O_i at the SiO₂/GaN interface for both polarities of GaN, 0.2 Å into the GaN from interface 1, the Ga face, (0001), of GaN against SiO2, bonded to 4 Ga at charge +2, bonded to 3 Ga at charge -2
functional: HSE06
remark: one site in one model; includes a wider rearrangement of the stack; the defect moves or rebonds away from this site; its depth differs with its charge; this method missed its lab check
vertical level above valence band of GaN (charge +2 to +1): 1.98 eV
relaxation energy after the vertical transition (charge +2 to +1): 0.99 eV
vertical level above valence band of GaN (charge +1 to +2): -0.14 eV
relaxation energy after the vertical transition (charge +1 to +2): 1.12 eV
mass-weighted displacement ΔQ between the charge states (+2/+1): 8.8 amu^½ Å